Computed values

At the r²SCAN level, a (11-20)-oriented surface of ordered Cd<sub>0.5</sub>Zn<sub>0.5</sub>S<sub>0.75</sub>Te<sub>0.25</sub> (space group R3m) (film thickness 8.1 Å) shows an E<sub>vac</sub> − E<sub>CBM</sub> of 3.78 eV.
According to HSE, thortveitite-type In<sub>2</sub>Si<sub>2</sub>O<sub>7</sub> has a calculated largest gap near E<sub>F</sub> of 4.746 eV and a calculated energy gap between occupied and unoccupied states of 4.746 eV.
At the GGA-PBEsol level, PrPd2Si2 (space group I4/mmm) (remark: not the ground state) shows a calculated band-gap energy of 0.00 eV.
According to HISS, CdSnS2 (space group P63mc) has a calculated lowest direct bandgap of 2.326 eV.
According to PET-OMAD-S (machine-learned potential), NaCuBrI (space group P3m1) has a ΔE<sub>f</sub> of -0.86 eV/atom.
At the HSE level, a (11-20)-oriented surface of CaZnSbH (space group R3m) (film thickness 6.4 Å) shows a slab thickness between the outermost nuclei of 4.873 Å and a minimum nearest-neighbour distance of 1.662 Å.
According to r²SCAN, a (11-20)-oriented surface of BaGaGeH (space group P3m1) (film thickness 4.3 Å) has a specific surface energy of 0.73 J m-2.
At the SOGGA level, the neutral Ni vacancy in Ba<sub>2</sub>RhNi (space group R3m) (28-atom simulation cell) shows a N(E) within ~0.4 eV of E<sub>F</sub> of 1.108 states/eV per atom, a degree of spin polarisation around E<sub>F</sub> of -0.05 %, a total magnetic moment per cell of 0.102 μ_B and a largest on-site spin moment of 0.003 μ_B.
At the BLYP level, the (100) surface of Co2PdNi (space group I-4m2) (5.4 Å film) shows a calculated band-gap energy of 0.00 eV.
At the OFR2 level, neutral antisite Mn on the Ga sublattice in MoMnGaN (space group P-3m1) (32-atom simulation cell) shows a N(E) within ~0.4 eV of E<sub>F</sub> of 0.606 states/eV per atom, a degree of spin polarisation around E<sub>F</sub> of -26.56 %, a total magnetic moment per cell of 18.44 μ_B and a largest on-site spin moment of 3.375 μ_B.
At the GGA-PBEsol level, a (11-20)-oriented surface of YGaSe<sub>2</sub> (space group R-3m) (film thickness 10.1 Å) shows a specific surface energy of 0.74 J m-2.
At the EAM (force field) level, a (010)-oriented surface of CoCu<sub>2</sub>Al<sub>4</sub> (space group Cm) (film thickness 6.9 Å) shows a specific surface energy of 1.43 J m-2.
According to GGA-PBEsol, an Ir-on-Ru substitution in RuNi<sub>7</sub> (space group Fm-3m) (1-in-4 replacement) has a N(E) within ~0.4 eV of E<sub>F</sub> of 1.617 states/eV per atom, a degree of spin polarisation around E<sub>F</sub> of -35.92 %, a total magnetic moment per cell of 15.91 μ_B and a largest on-site spin moment of 0.794 μ_B.
At the HISS level, the (100) surface of MnZn2N3 (space group Cmc21) (9.4 Å film) (remark: not the ground state) shows a largest on-site spin moment of 2.010 μ_B.
According to HSE, the (10-10) surface of Ba2Pt2Al (space group R-3m) (3.8 Å film) has a calculated band-gap energy of 0.00 eV.
According to HSE12, a Fe-on-Cu substitution (site 1 of 2) in luzonite (Cu<sub>3</sub>AsS<sub>4</sub>) (1-in-12 replacement) has a total magnetic moment per cell of 3.235 μ_B and a largest on-site spin moment of 3.489 μ_B.